DFT results

ωB97M-V/SMD//B3LYP-D4 with no outer waters gives aqueous [Ru(C2H4NO2)(H2O)4]²⁺ (octahedral, doublet, ligand bound by 1 amine N and 1 carboxyl O; ligand, in any protonation state: glycinate) a WBI of the Ru–O bond to the ligand's carboxyl group of 0.56, a Ru–N(amino) WBI of 0.48, a lowest Ru–H2O bond order (Wiberg) of 0.27 and a largest Ru–water Wiberg bond order of 0.39.
ωB97M-V/SMD//B3LYP-D4 with no outer waters gives [Ru(C6H8N3O2)(H2O)3]²⁺(aq) (octahedral, doublet, ligand bound by 1 amine N, 1 carboxyl O and 1 ring N, protonated at ring N; ligand, in any protonation state: L-histidinate) a WBI of the Ru–O bond to the ligand's carboxyl group of 0.53, a Wiberg index of the bond between ruthenium and the ligand's endocyclic nitrogen of 0.53, a Ru–N(amino) WBI of 0.48, a lowest Ru–H2O bond order (Wiberg) of 0.26 and a largest Ru–water Wiberg bond order of 0.32.